First-principles data

HSEsol+SOC run on Au₂ScMgSi₂(112̄0) (P6̄m2), 8.4 Å thick film finished: calculated energy band gap = 0.00 eV